Computed values

SiO$_{2}$/4H-SiC(11$\bar{2}$0) interface with one nearby C atom replaced by B, 2.2 Å into the 4H-SiC from interface 1 by TASK (remark: one site in one model; a metastable level in HSE06; includes a wider rearrangement of the stack; the same calculation in HSE06 missed its lab check) => transition level above valence band of 4H-SiC (+1/0) 0.91 eV, transition level above valence band of 4H-SiC (0/-1) 0.69 eV
B adatom on Cu(110) by transition-state theory on r²SCAN+rVV10 (remark: this method missed its lab check on barriers; the adatom is metastable, as it's lower once it enters or rearranges the surface) => rate per path of hopping in the easiest direction (25 °C) 1.6e+09 s⁻¹, rate per path of hopping in the easiest direction (100 °C) 9.2e+09 s⁻¹, rate per path of hopping in the easiest direction (250 °C) 6.6e+10 s⁻¹, rate per path of hopping in the easiest direction (400 °C) 2e+11 s⁻¹
a Si dangling bond (backed by three Si) near the interface of SiO2 on Si(001) (model 3), 0.8 Å into the Si from interface 2, total charge 0, reaction: Si• + HCl → Si-Cl + H by LC-ωPBE (remark: one path at one site in one model; the start was held apart, and is no minimum; the released atom ends up bonded, not free; may include a change elsewhere in the stack; not checked against measurements) => forward barrier 0.50 eV, reaction energy (final less initial state) -0.56 eV
polar orthorhombic HfO$_{2}$ (Pca2$_{1}$), Mg$_{\mathrm{Hf}}$–C$_{\mathrm{O}}$ pair, charge +1, spin 1/2, on the O site with 3 Hf at a mean 2.10 Å, about C1 symmetry, nucleus: Hf with 7 O at 2.10 to 2.29 Å, 2.99 Å from the atom with the most spin by HSE06 (remark: the electron may be partly the host's own) => net spin on the atom (in its Voronoi cell) 0.011 electrons, net s spin on the atom (in its PAW sphere) 0.001 electrons, net p spin on the atom (in its PAW sphere) 0.001 electrons, net d spin on the atom (in its PAW sphere) 0.009 electrons
Hf$_{0.5}$Zr$_{0.5}$O$_{2}$ in the tetragonal P42/nmc phase, clamped to the polar phase's (101) plane at +2% biaxial strain, in its own lowest orientation, one quasi-random Hf16Zr16O64 cell by HSE06 on r²SCAN+rVV10 geometries (remark: not checked against measurements; the tetragonal cell is distorted, and is tetragonal only on average) => highest filled level relative to the polar Pca21 film's (aligned at the anions) -0.21 eV, lowest empty level relative to the polar Pca21 film's (aligned at the anions) 0.12 eV
an adlayer of NiCp on Ni/Si-terminated NiSi(010) (axes b < a < c), 1.73 nm² cell by optB88-vdW//rev-vdW-DF2 (remark: not checked against measurements; a forced packing, past saturation) => mean formation energy per adsorbate (4.6 per nm², against Ni(s), CH4(g) and H2(g)) 5.26 eV, mean formation energy per adsorbate (5.2 per nm², against Ni(s), CH4(g) and H2(g)) 5.71 eV
a-SiO$_{2}$ terminated by OSi(CH3)3 (2.1 nm⁻²) and OH (2.1 nm⁻²), I atom (bonded to Hf; one of 4 alike) of intact adsorbed HfI4, coverage 0.69 per nm² by HSE06 ΔSCF on r²SCAN+rVV10 geometries (remark: not checked against measurements; one small patch, and a learned potential made the glass; the surface is metastable, as it has a lower form) => core-level I 3d5/2 binding-energy shift (relative to I bonded to Hf in gaseous HfI4) -2.52 eV
cubic Y$_{2}$O$_{3}$, Zr$_{\mathrm{Y}}$–Si$_{\mathrm{Y}}$ pair, charge -1, C1 symmetry, local vibrational mode: the highest of 2 found about its light atoms, mainly a stretch of O-Si by r2SCAN (remark: its lab check passed, but had no case like this) => harmonic wavenumber 754 cm-1, harmonic wavenumber (³⁰Si in place of ²⁸Si at the defect's Si) 748 cm-1, harmonic wavenumber (¹⁸O in place of ¹⁶O at an O 1.71 Å from the defect's Si) 729 cm-1
reaction Rh(acac)* + O* → Rh* + CH$_{3}$C(O)$_{2}$CHC(CH$_{3}$)O* on Rh(100), acac: acetylacetonate by harmonic transition-state theory on optB88-vdW//rev-vdW-DF2 (remark: the same calculation in rev-vdW-DF2 missed its lab check on barriers) => log10 of the forward rate constant in s⁻¹ (200 °C, per site at unit coverages) -2.9, log10 of the forward rate constant in s⁻¹ (300 °C, per site at unit coverages) -0.2, log10 of the forward rate constant in s⁻¹ (400 °C, per site at unit coverages) 1.7, log10 of the backward rate constant in s⁻¹ (300 °C, per site at unit coverages) 6.6
wurtzite GaN (P6$_{3}$mc), Be$_{\mathrm{i}}$–Mg$_{\mathrm{Ga}}$ pair, charge +1, atom: Mg with 4 N at 1.95 to 2.11 Å and 1 Be at 2.26 Å, part of the defect by PBEsol ΔSCF on r²SCAN geometries (remark: such values missed their lab check, which had only other elements; the frozen core may make Mg's shifts 10 to 20% too large) => core-level Mg 2p binding-energy shift (relative to Mg on Ga's site at charge -1) 1.25 eV
breaking of the Hf-O bond by H$_{3}$PO$_{4}$(aq) in hafnium silicate modeled as the cluster HfF$_{3}$-OSi(OH)$_{3}$, 3 further explicit waters, etchant at 1 mol/L, a path on which the metal first binds the new group by ωB97M-V/C-PCM//B3LYP-D4 (remark: this method missed its lab check; includes the metal's uptake of water; the metal may hold too few waters; forms with a further bridge, which can be much lower, were left out) => Gibbs energy of the first transition state relative to the separated reactants (Hf-O forms, 25 °C) -89.1 kJ/mol, Gibbs energy of the first intermediate relative to the separated reactants (with the bond whole and a new group other than water on the metal, 25 °C) -92.7 kJ/mol
reaction HCOOH* → HCO* + OH* on Ru(0001) precovered with 2.9 tmm per nm², 1.02 nm² cell, tmm: trimethylenemethane by RPBE//rev-vdW-DF2 (remark: the reactant is unbound in this method, so this means little) => activation barrier from the adsorbed reactant 0.24 eV
H-covered Si(001)-2×1, band of the twist of BH2 bonded to Ge and Si (mixed with the Ge-B stretch of BH2 bonded to Ge and Si; one mode per cell) at the reacting site after the step BH3(g) + H* → BH2* + H2(g) (at a surface Ge atom next to Si), 2.4 nm² cell by rev-vdW-DF2 (remark: not checked against measurements; the product may have lower forms) => infrared intensity (per cell, field normal to the surface) 0.0 km/mol
the gas-phase addition MoO2(acac)2 + HI → MoO(acac)2(OH)I, acac: acetylacetonate by transition-state theory with Eckart tunneling on ωB97M-V//ωB97X-D3(BJ) (remark: not checked against measurements; may be far slower at low pressure) => log10 of the reaction probability per collision (100 °C, high-pressure limit) -13.6, log10 of the reaction probability per collision (200 °C, high-pressure limit) -11.8, log10 of the reaction probability per collision (300 °C, high-pressure limit) -10.6, log10 of the reaction probability per collision (400 °C, high-pressure limit) -9.7
zircon (ZrSiO$_{4}$), H$_{\mathrm{i}}$ defect, charge 0, spin 1/2, about C1 symmetry, nucleus: O with 1 Si at 1.61 Å and 2 Zr at 2.21 to 2.22 Å, 2.22 Å from the atom with the most spin by r²SCAN on HSE06 geometries (remark: this charge is never the stable one; the sign means little, as η is near 1) => quadrupole coupling eQVzz/h of ¹⁷O -2.49 MHz
bare C54-TiSi2(001), Al atom (in CH3AlCl2; bonded to C and 2 Cl, and to 2 Si and 2 Ti of the surface) of reacted AlMeCl2 (inserted into a surface bond), coverage 0.64 per nm² by r²SCAN ΔSCF on r²SCAN+rVV10 geometries (remark: not checked against measurements; the thin slab distorts; the surface is metastable, as it has a lower form; other products may be lower) => core-level Al 2p3/2 binding-energy shift (relative to Al bonded to C and 2 Cl in gaseous AlMeCl2, after adding the adsorbate-free surface's work function) -3.60 eV, initial-state part of the Al 2p3/2 shift (relative to Al bonded to C and 2 Cl in gaseous AlMeCl2, after adding the adsorbate-free surface's work function) -0.30 eV, final-state (screening) part of the Al 2p3/2 shift (relative to Al bonded to C and 2 Cl in gaseous AlMeCl2, after adding the adsorbate-free surface's work function) -3.30 eV
rhombohedral BaTiO3 (R3m), Nb on Ti's site by DD-RSH-CAM (remark: this method missed its lab check on levels) => zero phonon line (hole capture at charge 0) 3.76 eV, relaxation energy (hole capture at charge 0) 1.11 eV, mean phonon energy (hole capture at charge 0) 79 meV, lower bound on the Huang Rhys factor (hole capture at charge 0) 14.0, classical barrier to nonradiative capture (hole capture at charge 0) 1.59 eV, emission peak if radiative (hole capture at charge 0) 2.65 eV
ZnSnO$_{3}$ (amorphous), reaction Zn-O + H2 → Zn-H + H-O of one molecule with one Zn-O bond, at one 2.07 Å bond picked for a low transition state, with the attacked Zn bonded to 4 O, and the leaving O to 3 Zn and 1 Sn at angles of 97°, 111° and 125° to the bond by r²SCAN on r²SCAN+rVV10 geometries (remark: the same calculation in r2SCAN+rVV10 missed its lab check on reaction energies; a learned potential made the glass; the search is unsure in glasses with a metal; reducing the cations instead may be far more favourable; includes a lasting rearrangement of the glass) => reaction energy (from the free gas and the empty glass, negative if favourable) 0.68 eV
corundum (Al$_{2}$O$_{3}$), Cu$_{\mathrm{i}}$–N$_{\mathrm{O}}$ pair, charge +1, C1 symmetry, atom: the defect's N, with 4 Al and 1 Cu as neighbours by r2SCAN => single-atom (Einstein) wavenumber (stiffest axis, with all other atoms held) 741 cm-1, single-atom (Einstein) wavenumber (middle axis, with all other atoms held) 700 cm-1, single-atom (Einstein) wavenumber (softest axis, with all other atoms held) 593 cm-1, single-atom (Einstein) wavenumber (stiffest axis, with all other atoms held, 80-site cell, one k-point) 753 cm-1
2H-AlN, Pt$_{\mathrm{Al}}$ defect, charge +2, spin 1/2, about Cs symmetry, nucleus: N with 3 Al at 1.94 to 1.95 Å and 1 Pt at 1.97 Å, 1.97 Å from the atom with the most spin by PBEsol on HSE06 geometries => isotropic ¹⁴N hyperfine coupling a 0.36 MHz, axial ¹⁴N hyperfine coupling b (A∥ = a + 2b) 4.68 MHz, quadrupole coupling eQVzz/h of ¹⁴N 4.90 MHz, net spin on the atom (in its Voronoi cell) 0.088 electrons
clean GaSb (110), reaction NH3(g) → NH2* + H* (dissociative adsorption; NH2 goes to the Ga atom and H to the Sb atom) at two bonded surface atoms (bare Ga and bare Sb), 1.58 nm² cell by r²SCAN+rVV10 => N-Ga distance at the transition state (a bond that the reaction forms) 1.90 Å, H-Sb distance at the transition state (a bond that the reaction forms) 1.89 Å, N-H distance at the transition state (a bond that the reaction breaks) 1.59 Å, lower bound on the transition state's imaginary frequency 906 cm-1
amorphous In-Ga-Zn oxide (In:Ga:Zn = 4:1:1), O atom (bonded to 4 In; 3.88 Å from the defect) at an O vacancy holding two H (charge 0; as two H on metals; the missing O was bonded to 3 In; nearest metals In at 2.1 Å, In at 2.2 Å, In at 2.2 Å, In at 3.0 Å and In at 3.4 Å) by LAK on r²SCAN geometries (remark: such values missed their lab check; a learned potential made the glass) => quadrupole coupling C_Q of ¹⁷O 2.20 MHz
Ge-Si bond breaking by H2O, with assistance from H$_{3}$PO$_{4}$, in the water-solvated GeH$_{3}$-SiH$_{3}$ cluster model of SiGe, 3 further explicit waters, etchant at 1 mol/L, direct path with no adduct by LC-ωPBE-D3(BJ)/SMD//B3LYP-D4 (remark: this method missed its lab check) => Gibbs energy of the reactant complex relative to the separated reactants (25 °C) 25.7 kJ/mol, Gibbs energy of the transition state relative to the separated reactants (Ge-O forms, Ge-Si breaks and 2 H transfers, 25 °C) 198.1 kJ/mol, Gibbs energy of the product complex relative to the separated reactants (25 °C) 28.1 kJ/mol
4H-SiC, carbon self-interstitial neighboring a vanadium substitutional on silicon, 4H polytype, charge +1, C3v symmetry, atom: the defect's C, with 1 C and 1 V as neighbours by r2SCAN (remark: the ground state's spin is unsure) => single-atom (Einstein) wavenumber (stiffest axis, with all other atoms held) 1309 cm-1, single-atom (Einstein) wavenumber (middle axis, with all other atoms held) 429 cm-1, single-atom (Einstein) wavenumber (softest axis, with all other atoms held) 427 cm-1